Calculated properties

## BaAu2AgGa [I-4m2], (100) surface, 8.9 Å film
r2SCAN+SOC results
E_vac − EF: 3.44 eV

## TiIrZn2(100) slab [P21/m], film thickness 9.9 Å
PBEsol results
E_vac − EF: 4.58 eV

## Ba8La(100) slab [I4/mmm], film thickness 19.0 Å
HSE06 results
E_vac − EF: 2.34 eV

## BaGa4(100) slab [I4/mmm], film thickness 6.8 Å
r2SCAN results
E_vac − EF: 3.70 eV

## HfNb2WN4(11-20) slab [P-6m2], film thickness 4.5 Å
r2SCAN results
E_vac − EF: 3.85 eV

## NbAu2 [Cmcm], (001) surface, 12.0 Å film
r2SCAN results
E_vac − EF: 4.85 eV

## Y3NiGa3Si2 [P-62m], (10-10) surface, 11.8 Å film
PBEsol results
E_vac − EF: 3.13 eV

## Sc2CuS(110) slab [Cmcm], film thickness 10.5 Å
MS-B86bl results
E_vac − EF: 2.78 eV

## MnFe3Ni(11-20) slab [R3m], film thickness 4.8 Å
HSE06 results
remark: doubtful
E_vac − EF: 3.77 eV

## La3In2Ga2 [C2/m], (010) surface, 10.4 Å film
r2SCAN+SOC results
E_vac − EF: 3.03 eV

## TiCoSi4 [R-3m], (11-20) surface, 5.4 Å film
PBEsol results
E_vac − EF: 4.54 eV

## NbPd7(100) slab [I4/mmm], film thickness 9.8 Å
vdW-DF3-opt1 results
E_vac − EF: 5.08 eV

## W2B3 [Imm2], (010) surface, 12.3 Å film
PBEsol results
E_vac − EF: 5.05 eV

## Sc3TiIr4(110) slab [P4/mmm], film thickness 10.9 Å
HSE06 results
E_vac − EF: 4.19 eV

## Au2AgInSb(11-20) slab [P3m1], film thickness 4.3 Å
MS-PBEl results
remark: doubtful
E_vac − EF: 4.31 eV

## MgV5Ru6, (001) film, about 13 Å thick ({110} on the underlying cubic axes), with Os for the outermost Ru
vdW-DF3-opt1 results
E_vac − EF: 5.17 eV